compound  case  theory  remark  Arrhenius parameter Ea for the forward rate constant at 250 °C [eV]  decadic logarithm of the prefactor k0 (in s⁻¹) for the forward step at 250 °C  log10 of the forward rate constant in s⁻¹ at 250 °C  log10 of the reverse rate constant in s⁻¹ at 250 °C
amorphous Al2O3 with 7.2×10¹⁴ OH/cm²  reaction C6H6O3P* + H* → C6H6 + HO3P* at a full inhibitor layer of phenylphosphonic acid (bound by PhPO3H2 + OH* → PC6H6O3* + H2O; 3.6 per nm²), in-plane cell area 1.11 nm²  transition-state theory on r2SCAN+rVV10  this method missed its lab check on layers' densities and losses; a higher saddle may lie on the way; one patch of a glass that a learned potential made; the slab has a lower form  2.63  13.2  -12.2  -16.8